Compound	Space group	Case	Theory	Defect formation enthalpy ΔH$_f$ [eV]
orthorhombic MgSn$_2$O$_5$	#36	neutral oxygen vacancy (site 4 of 5), 32-atom cell, μ$_i$ = μ$_i$(pure element)	HSE06	4.03